First-principles data

crystal	symmetry	system	theory	result
ThNiCu2	R-3m	(10-11) slab, without spin polarization	DFT (r2SCAN)	E_vac − EF 2.98 eV
Zr8Ru2N5	P4/mmm	(111) slab	DFT (r2SCAN)	specific surface energy 1.89 J/m2
HfSiO4	I41/amd	interstitial Na atom (Na_i)	the study of a defect (r²SCAN, against HSE06's band edges)	formation energy of the defect with the Fermi level at mid-gap, under growth conditions that favour it 2.31 eV; formation energy of interstitial Na at mid-gap, referenced to elemental Na 1.46 eV
CaY2HfSe6	Pmn21	-	G0W0@r²SCAN (with r²SCAN's spin-orbit coupling added)	minimum vertical band gap from one-shot GW with spin-orbit coupling 1.46 eV; calculated difference between the direct and fundamental band gaps (G0W0+SOC) 0.00 eV
LaO	P4/nmm	-	DFT (r2SCAN)	density ρ 7.27 g cm⁻³; decomposition energy (negative if stable) 64 meV atom⁻¹; cohesive energy per atom 6.39 eV atom⁻¹; density of states at the Fermi energy 0.45 per eV per atom
CrTc9As19Te	Pm	(10-1) slab	RPBE	ΔE_ads(OH) at the RPBE level 0.06 eV; RPBE adsorption energy difference ΔE_H − ΔE_OH 0.03 eV
CaBi2O6	Pnma	-	hybrid DFT (HSE06)	calculated band gap 1.75 eV
NaTi5O4	P63mc	-	r²SCAN+rVV10	V/N 11.3 Å^3/atom
SrCo3Rh3As4	P-6m2	-	DFT (r2SCAN)	density ρ 8.80 g cm⁻³; decomposition energy (negative if stable) 89 meV atom⁻¹; cohesive energy per atom 4.45 eV atom⁻¹; density of states at the Fermi energy 0.42 per eV per atom
SrBeS2	I-42d	-	DFT (r2SCAN)	density ρ 3.30 g cm⁻³; decomposition energy (negative if stable) 166 meV atom⁻¹; cohesive energy per atom 4.55 eV atom⁻¹
LiCrSiO4	P4122	neutral O vacancy	r²SCAN+U	total magnetic moment difference (cell with one vacancy minus perfect cell) 0.00 μB
Ba12TiO8(O2)6	P-4	-	DFT (r2SCAN)	calculated band gap 2.26 eV
NaY4C3	P63/mmc	-	DFT (r2SCAN)	ΔHf -0.29 eV atom⁻¹
Al8Sb2Te9	P21	-	DFT (r2SCAN)	V/N 31.9 Å^3/atom
CsTlMgSnO4	P21	-	hybrid DFT (HSE06)	ΔHf -1.63 eV atom⁻¹
NaMg4Ti	Pmma	-	r²SCAN+rVV10	bulk modulus K 37 GPa